Computed values

compound	symmetry	case	method	net magnetization [Bohr magnetons per atom]
tetragonal ScMn2Si2	I4/mmm, tetragonal	in the unit cell of DyMn2Si2	PBEsol+SOC	0.70
Au4MnCu	P2/m	-	PBEsol+SOC	0.70
monoclinic BaMnSO	P21/m, monoclinic	(010) plane strained biaxially by +1%	r2SCAN+rVV10	0.00
orthorhombic Fe2InB2	Cmmm, orthorhombic	-	GGA-PBEsol	0.00